When Ni₂BC in Amm2, #38 (3 + 3 superlattice) is calculated with r2SCAN meta-GGA, the C–neighbour distance averaged over the 2 closest atoms is 1.498 Å.